Calculated properties

Q: What does HSE06 hybrid DFT give for P substituting for Si adjacent to H in an interstitial position (P_Si–H_i) in α-quartz SiO2 (net spin 1 μB at charge -1 and 0 μB at charge -2, in a metastable form at charge -1) (remark: one charge is never the lowest (negative U); the pair isn't bound at some charges; such barriers missed their lab check, and real ones can be far lower)?
A: The classical barrier for electron capture at charge state -1 (configuration-coordinate diagram) is 0.22 eV, the nonradiative electron capture barrier in the Marcus approximation, charge state -1 before capture is 0.25 eV and the ΔEb for h⁺ capture (Marcus), initial charge state -2 is 1.49 eV.

Q: What does DD-r2SCAN give for antisite Ga on the As sublattice adjacent to an As vacancy (GaAs–VAs) in GaAs (net spin 0 μB at charge +1 and 1 μB at charge 0, in a metastable form at charge 0) (remark: such barriers missed their lab check, and real ones can be far lower)?
A: The classical hole-capture energy barrier from the crossing of the configuration-coordinate curves, initial charge 0 is 0.09 eV.